[rev-vdW-DF2] solid Ti(C11H21Si2)2(NH2) (C11H21Si2 has SMILES C[Si](C)(C)c1cc[c-]([Si](C)(C)C)c1), molecular crystal, space group P21/c, 4 formula units per primitive cell: density ρ = 1.166 g/cm3, lattice repeat distance along the unique axis = 16.405 angstrom
[DFT (PBEsol)] Sc2Al [P63/mmc, #194], site-exchange disorder, long-range order parameter 0.76, where 1 is ordered and 0 random: density ρ = 3.12 g/cm3, (V − V_perfect)/V_perfect at equal number of lattice sites (uncertainty ≥ 0.5 pp) = 0.2 %
[r2SCAN+rVV10] t-Hf0.25Zr0.75O2:Mg (P42/nmc) with 6.25% Mg on the cation sublattice and 3.12% charge-compensating V_O on the O sublattice, stress-free, one quasi-random Zr23Hf7Mg2O62 cell: density ρ = 6.857 g/cm3, effective frequency of the polar lattice vibrations = 225 cm⁻¹
[rev-vdW-DF2] solid Fe(C8H15N2O)2 (C8H15N2O has SMILES CC([O-])=C(C)N=NC(C)(C)C), molecular crystal, space group P21, 6 formula units per primitive cell: density ρ = 1.302 g/cm3, lattice repeat distance along the unique axis = 8.037 angstrom